DFT results

## rhodium aluminide (space group Pm-3m, cubic), point defect Ag_Al
DFT (r2SCAN) results
Bader charge of Ag: -0.11 e
magnetic moment of Ag: 0 μB
relaxation volume: 4.6 Å³
shortest Ag-Rh distance: 2.67 Å
shortest Ag-Al distance: 2.95 Å

## sapphire (aluminium oxide), point defect Ag_i, charge +1, atom: Ag with 6 O at 2.17 to 2.18 Å and 2 Al at 2.25 to 2.26 Å, part of the defect
DFT (r2SCAN) results
remark: metastable, as the same atoms form a lower defect
Bader charge of Ag (ground state): 0.38 e

## niobium trialuminide (space group I4/mmm, tetragonal), point defect Ag_Al, energetically preferred site among the inequivalent ones
DFT (r2SCAN) results
Bader charge of Ag: -1.45 e
magnetic moment of Ag: 0 μB
relaxation volume: 3.4 Å³
shortest Ag-Al distance: 2.68 Å
shortest Ag-Nb distance: 2.95 Å

## RhSi (space group Pnma), Ag migration by the vacancy mechanism, on Si's site, paired with a vacancy of Si, axes b < a < c
DFT (r2SCAN) results
Bader charge of Ag (at the transition state): -0.13 e
magnetic moment of Ag (at the transition state): 0 μB
relaxation volume (at the transition state): 5.1 Å³
shortest Ag-Si distance (at the transition state): 2.34 Å
shortest Ag-Rh distance (at the transition state): 2.54 Å